Computed values

We ran r²SCAN+rVV10 on LiRhPb<sub>4</sub> intermetallic [#140] and found that its lowest zone-centre optical mode frequency is 38 cm⁻¹ and its maximum phonon frequency ω<sub>max</sub> at the Gamma point (no NAC) is 258 cm⁻¹.
We ran r²SCAN+U on Sr3Fe2O5 [Immm] and found that its lowest zone-centre optical mode frequency is 82 cm⁻¹.